DFT-r2SCAN run on Ca2MgS3 in P-3m1 finished: ΔE_f = -2.2 eV atom⁻¹
DFT-PBEsol run on TaNbNi2Al4 in #8, (010) facet, 7.5 Å film finished: work function Φ = 4.2 eV
DFT-r2SCAN run on MgMn2Te4 in #141, neutral Mn-on-Mg antisite, 28-atom cell finished: average outward displacement of the defect's nearest neighbors = -0.065 Å, displacement d_max of the most displaced host atom = 0.067 Å
PET-OMat-S (machine-learned potential) run on V3C in #59, neutral vanadium vacancy defect (15-fold site), 32-atom cell, C-rich finished: E_form = 2.9 eV
r2SCAN0 run on K2NaTa3O9 in #164 finished: calculated largest eigenvalue gap in the neighborhood of the Fermi level = 4.701 eV, calculated energy of the lowest unoccupied state relative to the highest occupied state = 4.701 eV
DFT-HSE06 run on V2NbTa2C5 in #139 finished: calculated energy gap = 0.0 eV
HSE03 run on Ti4Cu2O in #227, Cd replacing Cu, 1 in 8 finished: density of states N(E) averaged over approximately E_F ± 0.4 eV = 0.426 states/eV per atom, degree of spin polarisation around E_F = -16.33 %, net spin magnetisation per cell = 10 μB, maximum site-projected spin moment = 0.500 μB
DFT-PBEsol run on Fr2MoOCl5 in #107 finished: Θ_D (elastic) = 118.4 K
DFT-PBEsol run on SnSi2Ge3C2 in #25 (remark: doubtful: the cell and its end members may not have kept one structure) finished: formation energy referenced to the Pmm2 phases of SnSi5C2 and SnGe5C2 = 14.12 meV atom⁻¹
mBEEF run on ZrPtSe2Te2 in #156, Bi replacing Se (next to 3 Zr), 1 in 8 finished: density of states N(E) averaged over approximately E_F ± 0.4 eV = 0.220 states/eV per atom
HSE06+D3(BJ) run on NiSe2 in #164, 2D sheet, 5 layers (remark: doubtful: this k-mesh is coarse for a metal) finished: work function Φ = 5.1 eV
DFT-PBEsol run on Hf4PdCu in P4/mmm, neutral Pd vacancy, 54-atom cell finished: density of states N(E) averaged over approximately E_F ± 0.4 eV = 0.645 states/eV per atom
PBEsol+DMFT run on Ba2Cu2Cr2TeS5 in #6 finished: maximum long-time d-shell magnetic moment in the paramagnetic phase = 3.219 μB, max. instantaneous d moment = 3.413 μB
DFT-r2SCAN run on FeCoPtNi in #160 finished: ΔE_f = 0.0 eV atom⁻¹
r2SCAN+SOC run on TiCu3Te3Se in #160 finished: density of states N(E) averaged over approximately E_F ± 0.4 eV = 0.609 states/eV per atom
DFT-r2SCAN run on Ti2InN MAX phase, (11-20) facet, 6.1 Å film finished: average nearest-neighbor distance = 2.223 Å, slab thickness d between the centres of the outermost atoms = 4.694 Å, separation of the closest pair of atoms = 1.938 Å